{"formula": "cubic RuAl", "sg": "#221", "case": "substitutional Mo impurity at the Al site (Mo_Al)", "xc": "r2SCAN", "remark": "not checked against measurements", "formation energy relative to that of Mo's most stable site (extreme Ru-rich limit, where a native defect costs no energy) [eV]": 0.00, "formation energy relative to that of Mo's most stable site (extreme Al-rich limit, where a native defect costs no energy) [eV]": 0.00, "formation energy relative to that of Mo's most stable site (chemical potentials midway between their two extremes) [eV]": 0.00}
{"formula": "cubic NiAl", "sg": "#221", "case": "substitutional Mo impurity at the Ni site (Mo_Ni)", "xc": "r2SCAN", "remark": "not checked against measurements", "formation energy relative to that of Mo's most stable site (extreme Ni-rich limit, where a native defect costs no energy) [eV]": 0.80, "formation energy relative to that of Mo's most stable site (extreme Al-rich limit, where a native defect costs no energy) [eV]": 0.00, "formation energy relative to that of Mo's most stable site (chemical potentials midway between their two extremes) [eV]": 0.00}
{"formula": "cubic CoSi2", "sg": "#225", "case": "substitutional Mo impurity at the Si site (Mo_Si)", "xc": "r2SCAN", "remark": "not checked against measurements", "formation energy relative to that of Mo's most stable site (extreme Co-rich limit, where a native defect costs no energy) [eV]": 0.08, "formation energy relative to that of Mo's most stable site (extreme Si-rich limit, where a native defect costs no energy) [eV]": 0.55, "formation energy relative to that of Mo's most stable site (chemical potentials midway between their two extremes) [eV]": 0.32}
{"formula": "orthorhombic TiSi2", "sg": "#70", "case": "substitutional Mo impurity at the Si site (Mo_Si), cell axes in order of increasing length a, b, c", "xc": "r2SCAN", "remark": "not checked against measurements", "formation energy relative to that of Mo's most stable site (extreme Ti-rich limit, where a native defect costs no energy) [eV]": 0.71, "formation energy relative to that of Mo's most stable site (extreme Si-rich limit, where a native defect costs no energy) [eV]": 6.20, "formation energy relative to that of Mo's most stable site (chemical potentials midway between their two extremes) [eV]": 3.45}
{"formula": "cubic CoSi", "sg": "#198", "case": "substitutional Mo impurity at the Si site (Mo_Si)", "xc": "RPBE", "remark": "not checked against measurements", "formation energy relative to that of Mo's most stable site (extreme Co-rich limit, where a native defect costs no energy) [eV]": 0.00, "formation energy relative to that of Mo's most stable site (extreme Si-rich limit, where a native defect costs no energy) [eV]": 2.01, "formation energy relative to that of Mo's most stable site (chemical potentials midway between their two extremes) [eV]": 0.29}